| formula | symmetry | case | theory | remark | result | lab value |
|---|---|---|---|---|---|---|
| Al2TaNbS8 | C2 | +1.5% biaxial strain in the (001) plane | MACE-MPA-0 (machine-learned potential) | - | total energy per atom referenced to zero strain 1.214 meV/atom; average in-plane stress (tensile positive) 0.457 GPa | - |
| niningerite (magnesium sulphide) | - | - | TASK | - | electron band mass 0.40 m₀ | - |
| Ga2SbBr | P-6m2, no. 187 | - | rev-vdW-DF2 | - | enthalpy of formation -0.2 eV atom⁻¹ | - |
| ZrTiSi2 | Pmc2_1, no. 26 | - | PW91 | doubtful: it includes the strain energy of another functional's geometry | enthalpy of formation -0.8 eV atom⁻¹ | - |
| monoclinic indium monoselenide | - | (010) in-plane biaxial strain of +2.25% | HSE06@PBE | - | theoretical smallest valence-to-conduction band gap at the same k-point 1.474 eV | unstrained InSe (rhombohedral, R3m): smallest direct gap 1.35 eV |
| W2CSi | R-3m, no. 166 | - | revPBE | - | density of states within about 0.2 eV of the Fermi energy 0.661 states/eV per atom; ⟨vF⟩ 4.867 10⁵ m/s | - |
| Ba3Ge2 | P4_32_12, no. 96 | - | DFT (PBEsol) | - | enthalpy of formation -0.6 eV atom⁻¹ | - |
| GeSiN2O | P21 | -1.2% biaxial strain in the (001) plane | DFT-LDA | - | electron band mass 0.44 m₀ | - |
| Ga2AlPAs2 | Pm, no. 6 | - | r²SCAN+rVV10 | - | enthalpy of formation -0.5 eV atom⁻¹ | - |
| BaSrZr2O6 | R3m, no. 160 | - | rigid-ion Morse (force field) | doubtful; without LO-TO splitting | top zone-centre optical mode 956 cm^-1 | - |
| W4SSe7 | Cm, no. 8 | uniaxially strained by +3% along [100] | PBE+D3(BJ) | - | atomic volume 20 Å³ per atom | - |
| Nd2NiO4 | I4/mmm | - | DFT (PBEsol) | - | theoretical band gap 0.0 eV | - |